crystal; symmetry; case; functional; result
GaAl4N2P3; I-4m2; uniaxial strain ε = +1% along [001]; DFT-HSE06; volume 16 Å^3/atom
calcium lutetium silicide CaLuSi2; Amm2; -; PET-OMat-S (machine-learned potential); lowest zone-centre optic mode frequency (negative when imaginary) 135.6 cm-1
scandium gallium aluminum antimonide ScGa3Al3Sb7; R3m; -; DFT-PBEsol; directional harmonic mean hole mass ⟨1/mh*⟩⁻¹ 0.160 mₑ
Mg2CoAs2O8; P-1; -; DFT-r2SCAN; maximum local spin moment 2.677 Bohr magnetons